Calculated properties

[AM05] gamma-titanium aluminide [P4/mmm]: in-plane ρ_0 × λ (⊥ c) = 8.023 10⁻¹⁶ Ω m², product of resistivity and electron mean free path along the c direction = 10.06 10⁻¹⁶ Ω m²
[revPBE] MoGeSi [Fdd2] (remark: doubtful): density of states within about 0.2 eV of the Fermi energy = 0.219 states/eV per atom